Calculated properties

CdIn<sub>2</sub>GeN<sub>4</sub> [I-42m]; PBEsol+D3; minimum optical phonon frequency ω<sub>min</sub> at the Γ point (imaginary modes negative) 107.2 cm-1